DFT results

crystal & symmetry & case & method & remark & result \\
\hline
B2 CuBe & - & - & DFT-PBEsol & not checked against measurements & Drude plasma frequency squared, (ħω_p,D)² 90.4 eV² \\
reaction AlH2(acac)* → AlH(acac)* + H* on Al-terminated RuAl(100) & - & acac: acetylacetonate & rev-vdW-DF2 & - & Al–H distance in the transition state, breaking bond 3.47 Å; magnitude of the TS imaginary frequency with the slab atoms held fixed 144 1/cm; q_Bader(ads) at the TS -1.92 e; ZPE correction to Ea,fwd -0.07 eV \\
the gas-phase reaction NbF4(OiPr) → NbF4 + OiPr & - & - & ωB97M-V//PBE0-D3(BJ) & not checked against measurements & bond strength as the dissociation enthalpy at T = 298 K 383.3 kJ mol⁻¹; ΔrG (298 K, 1 bar) 333 kJ mol⁻¹; ΔrG (500 K, 1 bar) 295 kJ mol⁻¹; ΔrG (700 K, 1 bar) 257 kJ mol⁻¹ \\
Al & Fm-3m & uniaxial tension along [100] superimposed on a constant hydrostatic tensile stress of 2 GPa, other stress components relaxed, stress and strain relative to the hydrostatic state & DFT-r2SCAN & - & volumetric strain at a tensile strain of 1% 0.4 %; volumetric strain at a tensile strain of 2.5% 1.0 %; volumetric strain at a tensile strain of 5% 2.2 %; volumetric strain at a tensile strain of 7.5% 3.5 %; volumetric strain at a tensile strain of 10% 5.0 %; volumetric strain at a tensile strain of 12.5% 6.6 % \\
α-Al2O3 & R-3c & interstitial Zn & DFT-r2SCAN & - & nearest-neighbour Zn–O distance, charge state +2 1.99 Å; nearest-neighbour Zn–O distance, charge state 0 1.99 Å; nearest-neighbour Zn–O distance, charge state -2 2.00 Å \\
Si(001) surface covered with Si4O5N2 & - & Si dangling bond (backed by three Si, a model of the Pb1 centre) near the interface, 1.0 Å into the Si from interface 2, total charge -1, reaction: Si-H → bare Si + H in a nearby bond & DFT-HSE06 & one path at one site in one model; a carrier stays in the bands, so the reacting atoms have another charge; this method missed its lab check & forward barrier height 2.48 eV \\
V_O + NH complex near the a-HfO2/a-InGa3Zn2O8 interface & - & z = 0.7 Å into amorphous InGa3Zn2O8, with z = 0 at interface 1 & DFT-r2SCAN & one site in one model; the passivant doesn't stay bonded at the defect; this method missed its lab check & O-H bond length, charge state +4 0.979 Å; harmonic O–H stretching wavenumber in charge state +4 3474 1/cm; anharmonic O–H stretch-mode frequency at charge state +4 3244 1/cm; harmonic ν(O-D) at q = +4 2529 1/cm; anharmonic O-D stretching frequency, charge state +4 2407 1/cm \\
second transition state in the aqueous cleavage of the Si-O bond of Si(OH)3-OAl(OH)2(H2O) (a cluster model of a silicate of Al) by water & - & 3 further explicit waters, in pure water, associative path; at this point: 2 H transfers & B3LYP-D4/C-PCM & - & Si–O distance to the leaving group 1.912 Å; imag. freq. (abs. value) 284 1/cm \\
the aqueous cleavage of the Mo-O bond of MoO2(OH)-OMoO2OH (a cluster model of MoO3) by water & - & 3 further explicit waters, in pure water, hydrolysis & r2SCAN-D4/SMD//B3LYP-D4 & this method missed its lab check; includes the metal's uptake of water; the metal may hold too few waters; forms with a further bridge, which can be much lower, were left out & ΔG of the reactant complex vs. separated reactants (25 °C) -19.2 kJ mol⁻¹; product-complex free energy at 25 °C, referenced to the free reactants 3.0 kJ mol⁻¹ \\
substitutional In on an Hf site near the amorphous HfO2/amorphous InGaZn4O7 interface & - & 0.7 Å into the amorphous HfO2 from interface 1, at a site bonded to 5 O, Fermi level at the VBM of amorphous InGaZn4O7, against tetragonal In and hcp Hf & DFT-HSE06 & one site in one model; a hybrid's energy for a metal is a doubtful reference; not checked against measurements & formation energy for a defect charge of +1 5.60 eV; formation energy for a defect charge of 0 7.23 eV; formation energy for a defect charge of -1 8.67 eV \\
amorphous InGaZnO_x (In/Ga/Zn molar ratio 2/3/1) & - & In atom (bonded to 6 O; 3.44 Å from the defect) at an O vacancy holding two H (charge 0; as two H on metals; the missing O was bonded to 2 In, 1 Ga and 1 Zn; nearest metals In at 1.8 Å, Ga at 2.1 Å, Zn at 2.4 Å, In at 2.4 Å and In at 3.4 Å) & DFT-r2SCAN & not checked against measurements; a learned potential made the glass; with the core hole its sign may differ & initial-state In 1s core-level binding energy shift relative to the In average in the defect-free film -0.26 eV; In 1s binding energy shift in the initial-state approximation, relative to the same atom without the defect 0.13 eV \\
the gas-phase reaction AsEt2 → AsEt + Et & - & - & PBE0-D3(BJ) & - & d_reactant(As-C), leaving ligand 1.972 Å; total Wiberg-Mayer bond order to the leaving ligand 0.98; relaxed force constant (1/compliance constant) of the scissile bond 232 N/m; q_Bader(leaving ligand) in the reactant -0.27 e; electronic dissociation energy with fragments kept at their geometries in the reactant 280 kJ mol⁻¹ \\
C & Fd-3m & V_C-B_C associate, lowest formation energy configuration for each q & DFT-HSE06 & - & ε(+/0) − Ev 0.84 eV; rate of change with pressure of ET − EV for the (+1/0) level 0 meV/GPa; ∂(E_CBM − ε(+1/0))/∂P 6 meV/GPa \\
ordered Hf0.5Zr0.5O2 & P21 & W_Zr, ordered compound, μi set to the pure elements & DFT-HSE06 & a hybrid suits this metal reservoir poorly; not checked against measurements & defect formation energy E^f for a mid-gap Fermi level 5.38 eV; q minimizing the formation energy E_f(q) at EF = Eg/2 above the VBM 2 e; energy of formation for net charge +2 with the electron chemical potential at the VBM -0.37 eV; energy of formation for net charge +1 with the electron chemical potential at the VBM 2.69 eV; energy of formation for net charge 0 with the electron chemical potential at the VBM 6.13 eV; energy of formation for net charge -1 with the electron chemical potential at the VBM 10.87 eV \\
YReB4 & Pbam & relaxed using the r2SCAN functional, c the shortest axis and b the longest & DFT-PBEsol & - & areal ballistic conductance for transport normal to the (111) plane 0.328 ×10¹⁵ S/m² \\
monocation [MgCl(H2O)5]⁺ in water solution & - & octahedrally coordinated, singlet spin state & B3LYP-D4/C-PCM with no outer waters & - & oxygen–hydrogen bond length for the most positive hydrogen 0.971 Å; zero-point energy correction 319.7 kJ mol⁻¹; number of atoms coordinated to Mg 6 \\
Mg-Ta co-doped wurtzite AlN with 33.3% Mg and 16.7% Ta on the cation sites & - & zero stress, single Al24Mg16Ta8N48 SQS, monodomain state & DFT-HSE06 & the same calculation in r2SCAN+rVV10 missed its lab check; uncertain, as one strain is very soft; functionals disagree widely & d33 40.1 pm/V \\
unmodified copper (111) & - & ordered monolayer of the thiol C11H24OS (R-SH → RS* + ½ H2, R = 11-hydroxyundecyl) & r2SCAN+rVV10 on rev-vdW-DF2 geometries & this kind of calculation missed its lab check; without the metal adatoms that real thiolates bind & coverage Γ of lowest E per molecule (tested at 3.64, 4.55 and 5.21) 3.64 molecules/nm² \\
reaction Al(CH3)3* → Al(CH3)2* + CH3* on Al-terminated θ-CuAl2(001) precovered with 1.6 dmap per nm² & - & 1.83 nm² cell, dmap: 1-dimethylamino-2-propoxide & optB88-vdW//rev-vdW-DF2 & the same calculation in rev-vdW-DF2 missed its lab check on clean surfaces' barriers; the layer rearranges into a higher form than its reference, and a lower one may exist; the clean surface's cell may differ in width & transition-state energy relative to that on the clean surface, both referenced to the gas phase 0.07 eV \\
dissociative attachment process e + RhO3 → O + RhO2⁻ in the gas phase & - & - & ωB97M-V//ωB97X-D3(BJ) & not checked against measurements; the double hybrid and the other functionals disagree; spin-contaminated & thermochemical threshold at 0 K 0.12 eV \\
reaction SiBr* + H* → HBr* + Si* on Si-terminated hexagonal MoSi2(10-11) & - & - & harmonic transition-state theory on r2SCAN+rVV10//rev-vdW-DF2 & the same calculation in rev-vdW-DF2 missed its lab check on barriers & lg(kf/s⁻¹) at 200 °C, site-normalised, unit coverages -7.9; lg(kf/s⁻¹) at 300 °C, site-normalised, unit coverages -4.2; lg(kf/s⁻¹) at 400 °C, site-normalised, unit coverages -1.7; log₁₀(k_−1/s⁻¹), reverse step, per site with θ = 1 for each reacting adsorbate, T = 300 °C 7.5 \\
methylated amorphous SiO2 as a model for SiOCH, with 2.8 Si–CH3 nm⁻² and 1.4 OH nm⁻² & - & H2O adsorbed on a full inhibitor layer of acetic acid (bound by AcOH + OH* → C2H3O2* + H2O; 0.7 per nm²), supercell area 1.45 nm², p_gas = 10 Pa & transition-state theory on HSE06-D3(BJ)//r2SCAN+rVV10 & r2SCAN+rVV10 missed its lab check on layers' densities and losses; one patch of a glass that a learned potential made; the slab may have a lower form & base-10 logarithm of the equilibrium fractional coverage of the intact adsorbate at 250 °C, without reactions -6.7 \\
solid [Al(acac)3] complex & - & 4 formula units per primitive cell of the P21/c molecular crystal & r2SCAN+rVV10//rev-vdW-DF2 & the same calculation in rev-vdW-DF2 missed its lab check on differences between like compounds; melting and decomposition are ignored; a very soft mode may overstate the entropy and pressure & log10(p_vap/Pa) at 25 °C -4.6; log10(p_vap/Pa) at 75 °C -1.1; log10(p_vap/Pa) at 125 °C 1.6; log10(p_vap/Pa) at 175 °C 3.6; temperature for a sublimation pressure of 1 Torr 410 K \\
a-InGaZnO4 (cooling rate 3 K/ps) & - & Zn atom (bonded to 4 O; 2.81 Å from the defect) at interstitial H (charge -1; as a hydroxyl; nearest metals In at 2.5 Å, Zn at 2.6 Å, In at 2.6 Å, Ga at 2.8 Å and Zn at 2.8 Å) & LAK on r2SCAN geometries & such values missed their lab check; a learned potential made the glass; it may ionize in a larger cell; metals trap two of the electrons, and in HSE06 such forms are almost never as stable as charge +1 & C_Q (e²qQ/h) of ⁶⁷Zn 16.5 MHz \\
amorphous InGaZnO_x (In/Ga/Zn molar ratio 1/1/4) & - & O atom (neighbours Zn at 1.91 Å (which has 3 O), Zn at 1.96 Å (4 O), Zn at 1.98 Å (4 O), Zn at 2.02 Å (4 O); 2.9 Å from the defect) at an O vacancy (charge +2; the missing O was bonded to 1 In, 1 Ga and 1 Zn; nearest metals In at 2.2 Å, Zn at 2.3 Å, Ga at 2.8 Å, Zn at 3.1 Å and Zn at 3.4 Å) & DFT-r2SCAN & such values missed their lab check; a learned potential made the glass; the sign means little, as η is near 1 & ¹⁷O quadrupolar coupling constant C_Q 1.15 MHz; quadrupolar asymmetry 0.98 \\
gas-phase dissociative ionization e⁻ + Ga(NHMe)3 → Ga(NHMe)2 + NHMe⁺ (rearranged) + 2 e⁻ & - & - & PBE0-D3(BJ)//ωB97X-D3(BJ) & not checked against measurements & thermochemical threshold at 0 K 9.43 eV \\
perovskite-type SrTiO3/CaTiO3 superlattice with (111) interfaces & - & m = 1 and n = 3 cation layers, stress σ = 0, P21 & DFT-PBEsol & not checked against measurements & computed band gap Eg 2.38 eV \\
gas-phase dissociative electron attachment e⁻ + GeH3(OiPr) → GeH2(OiPr) + H⁻ & - & - & ωB97M-V//ωB97X-D3(BJ) & not checked against measurements & thermochemical threshold at 0 K 2.69 eV \\
neutral complex [Hf(H2NSO3)(OH)3(H2O)2] in water & - & distorted octahedral, singlet, ligand bound by 1 sulfuryl O; ligand, in any protonation state: sulfamate & ωB97M-V/SMD//B3LYP-D4 with no outer waters & - & highest occupied molecular orbital (HOMO) energy -10.872 eV; lowest unoccupied MO energy (orbital may be spatially diffuse) 0.592 eV; continuum solvation energy -190.2 kJ mol⁻¹; magnitude of the dipole moment 14.32 D \\
dissociative attachment process e + Ge(O)H2 → O + GeH2⁻ in the gas phase & - & - & r2SCAN-D4//ωB97X-D3(BJ) & not checked against measurements & thermochemical threshold at 0 K 3.41 eV \\
Ga2O3 (amorphous) & - & O atom (bonded to 3 Ga; 3.54 Å from the defect) at an O vacancy (charge 0; the missing O was bonded to 3 Ga; nearest metals Ga at 1.4 Å, Ga at 1.6 Å, Ga at 2.1 Å, Ga at 3.0 Å and Ga at 3.4 Å) & DFT-r2SCAN & not checked against measurements; a learned potential made the glass; with the core hole its sign may differ & initial-state O 1s core-level binding energy shift relative to the O average in the defect-free film -0.31 eV; O 1s binding energy shift in the initial-state approximation, relative to the same atom without the defect -0.24 eV \\
GaN & - & H_i-S_N associate, charge 0, Cs symmetry, local vibrational mode: the 2nd highest of 3 & RPBE at r2SCAN's lattice & - & harmonic vibrational wavenumber 1331 1/cm \\